{"compound": "CuTiMoS4", "space_group": "Imma", "method": "r2SCAN meta-GGA", "magnetic moment [Bohr magnetons per atom]": 0.00}
{"compound": "Ca3HfAu4InBi3", "space_group": "P-43m, No. 215", "method": "r2SCAN meta-GGA", "magnetic moment [Bohr magnetons per atom]": 0.00}
{"compound": "Sc2TiO5", "space_group": "Pnma", "method": "r2SCAN meta-GGA", "magnetic moment [Bohr magnetons per atom]": 0.00}
{"compound": "Au3SbSe4", "space_group": "P-1, No. 2", "method": "r2SCAN+rVV10", "magnetic moment [Bohr magnetons per atom]": 0.00}